With GGA-PBE, we obtain for the (010) surface of Zr$_4$CN$_3$ (#12) (8.0 Å film) a density of states within about 0.2 eV of the Fermi energy of 0.557 states/eV per atom. Calculations on a 2D form of ordered Al$_{0.375}$Ga$_{0.625}$Te$_{0.5}$Se$_{0.25}$S$_{0.25}$ with PBE+D3 (remark: doubtful: it includes the strain energy of another functional's geometry) yield a formation enthalpy of -0.47 eV atom⁻¹. Calculations on the (110) surface of LiNaSiH$_6$ (#216) (7.5 Å film) with GGA-PBE yield an ionization energy of 4.62 eV. With DFT-LDA, we obtain for the (11-20) surface of CdSiNSb (P3m1) (7.8 Å film) an ionization energy of 5.05 eV.